Compound & Case & Method & Remark & Result \\
\hline
reaction MoO2(acac)* → MoO(acac)* + O* on Mo(110) & acac: acetylacetonate & harmonic transition-state theory on RPBE//rev-vdW-DF2 & the barrier may be too low, as DFT didn't follow the whole path & log10(k$_f$/s⁻¹) at 200 °C 13.0; log10(k$_f$/s⁻¹) at 300 °C 13.1; log10(k$_f$/s⁻¹) at 400 °C 13.1; log10 of the reverse rate constant in s⁻¹ at 300 °C, per site at unit coverages 1.2 \\
reaction Ru(PhEt)(chd)* + O* → Ru(chd)* + cyclo[C(CH2CH3)(O)CHCHCHCHCH]* on Ru(0001) precovered with 7.5 O per nm² & 1.59 nm² cell, PhEt: ethylbenzene, chd: 1,3-cyclohexadiene & harmonic transition-state theory on r2SCAN+rVV10//rev-vdW-DF2 & the same calculation in rev-vdW-DF2 missed its lab check on clean surfaces' barriers; only an estimate, as no saddle converged; may be too fast, as any rise to the separated fragments isn't counted & common logarithm of the rate constant of the forward reaction in s⁻¹ per site, at 200 °C and unit coverages -12.9; common logarithm of the rate constant of the forward reaction in s⁻¹ per site, at 300 °C and unit coverages -8.4; common logarithm of the rate constant of the forward reaction in s⁻¹ per site, at 400 °C and unit coverages -5.2 \\